{"compound": "β-phase Si3N4(0001) functionalized with 6.0 OH nm⁻² and 6.0 NH nm⁻²", "system": "recoil ejection of H from the surface, H recoil perpendicular to and away from the surface, site 0.69 Å below the outermost atom, 1 H–N surface bond, cell area 1.50 nm², 0 K", "method": "r²SCAN molecular dynamics", "remark": "not checked against measurements", "outward kinetic energy left to the H once it has escaped (estimated after a recoil of 5.403 eV) [eV]": 0.21, "outward kinetic energy left to the H once it has escaped (estimated after a recoil of 7.103 eV) [eV]": 2.00}
{"compound": "initially bare Cu(111), then modified (added H: 13.7 per nm²)", "system": "recoil ejection of H from the surface, kick along the outward normal to the H atom, which has 3 H-Cu bonds to the surface and is outermost, 0.66 nm² cell at 0 K", "method": "r²SCAN molecular dynamics", "remark": "not checked against measurements", "outward kinetic energy left to the H once it has escaped (estimated after a recoil of 2.76 eV) [eV]": 0.07, "outward kinetic energy left to the H once it has escaped (estimated after a recoil of 4.046 eV) [eV]": 1.36}
{"compound": "H/Si(100)-(2×1) (1 H per dimer atom) + HF (5.1 nm⁻²)", "system": "recoil ejection of H from the surface, H recoil perpendicular to and away from the surface, outermost site, 1 H–Si surface bond, cell area 1.18 nm², 0 K", "method": "r²SCAN molecular dynamics", "remark": "not checked against measurements", "outward kinetic energy left to the H once it has escaped (estimated after a recoil of 4.345 eV) [eV]": 0.15, "outward kinetic energy left to the H once it has escaped (estimated after a recoil of 5.693 eV) [eV]": 1.61}